Simulation summary

Q: What does RPBE//rev-vdW-DF2 give for the reaction cyclo[CH2CH2CH2CH2CH2CH2CHCH]* → cyclo[CH2CH2CH2CHCH2CH2CHCH]* + H* on Ru(0001)?
A: The activation barrier from the adsorbed reactant is 1.44 eV and the energy of the transition state relative to the gas-phase reactant is 1.13 eV.

Q: What does rev-vdW-DF2 give for O elimination from cyclo[CH(O)CHCHCHCHCH]* to give C₆H₆* and O* on the (321) facet of Mo (remark: this method missed its lab check)?
A: The activation barrier from the adsorbed reactant is 0.19 eV.